Calculated properties

r2SCAN run on CsYZnTe3 (Cmcm) finished: electronic dielectric permittivity εel (r2SCAN meta-GGA) = 6.07
r2SCAN run on HfGeSe3 (R-3, no. 148) finished: electronic dielectric permittivity εel (r2SCAN meta-GGA) = 14.50
r2SCAN run on Mg7Zn3O10 (Pmmn) finished: electronic dielectric permittivity εel (r2SCAN meta-GGA) = 3.44
r2SCAN run on Ti2GeO6 (Pbcn, no. 60) finished: electronic dielectric permittivity εel (r2SCAN meta-GGA) = 5.91
r2SCAN run on Mg3Hf4Co4Cu3Sb7 (R3, no. 146) finished: electronic dielectric permittivity εel (r2SCAN meta-GGA) = 20.31
r2SCAN run on Hg3CdIn3Ga3Sn4P14 (C2) finished: electronic dielectric permittivity εel (r2SCAN meta-GGA) = 11.47
r2SCAN run on scheelite-type HfSiO4 (I41/a) finished: electronic dielectric permittivity εel (r2SCAN meta-GGA) = 4.02 [measured: HfSiO4 (phase not stated): electronic permittivity 3.8]
r2SCAN run on Cd13TeS12 (R-3) finished: electronic dielectric permittivity εel (r2SCAN meta-GGA) = 8.28
r2SCAN run on BaMg3GeN4 (I4/m, no. 87) finished: electronic dielectric permittivity εel (r2SCAN meta-GGA) = 5.29
r2SCAN run on Cu3ZnGa2Si5AsP12 (P1, no. 1) finished: electronic dielectric permittivity εel (r2SCAN meta-GGA) = 11.96
r2SCAN run on Ta3Ir4Al2Sb3 (P-42m) finished: electronic dielectric permittivity εel (r2SCAN meta-GGA) = 16.24
r2SCAN run on InAl2Sb3 (Cmc2_1, no. 36) finished: electronic dielectric permittivity εel (r2SCAN meta-GGA) = 11.06
r2SCAN run on ordered In0.5Ga0.5F2 (Pnma, no. 62) finished: electronic dielectric permittivity εel (r2SCAN meta-GGA) = 3.41
r2SCAN run on Zn5S3F4 (P2_12_12, no. 18) finished: electronic dielectric permittivity εel (r2SCAN meta-GGA) = 4.11
r2SCAN run on BaVO2(AsO4) (P2_1/c, no. 14) finished: electronic dielectric permittivity εel (r2SCAN meta-GGA) = 3.57
r2SCAN run on TlGa12As13 (R3) finished: electronic dielectric permittivity εel (r2SCAN meta-GGA) = 12.45
r2SCAN run on LiSr3YMg7N8 (P3m1, no. 156) finished: electronic dielectric permittivity εel (r2SCAN meta-GGA) = 5.49
r2SCAN run on La3IrO6 (R-3, no. 148) finished: electronic dielectric permittivity εel (r2SCAN meta-GGA) = 5.07
r2SCAN run on Cu6Mg3Zn4Al4Se16 (P1, no. 1) finished: electronic dielectric permittivity εel (r2SCAN meta-GGA) = 6.59
r2SCAN run on HgZn6O7 (P63) finished: electronic dielectric permittivity εel (r2SCAN meta-GGA) = 5.82
r2SCAN run on In2(CN2)3 (R-3c, no. 167) finished: electronic dielectric permittivity εel (r2SCAN meta-GGA) = 3.82
r2SCAN run on NaLiBe3O4 (P-1, no. 2) finished: electronic dielectric permittivity εel (r2SCAN meta-GGA) = 2.76
r2SCAN run on Li3CuGa2Al2Ge8N16 (P1, no. 1) finished: electronic dielectric permittivity εel (r2SCAN meta-GGA) = 5.10
r2SCAN run on spinel CdGa2O4 (Fd-3m) finished: electronic dielectric permittivity εel (r2SCAN meta-GGA) = 4.11